Computed values

At the GAM level, Cu_Cr in Cr6AlP [Pm-3] (1 out of 24) shows a substitution energy of 1.90 eV.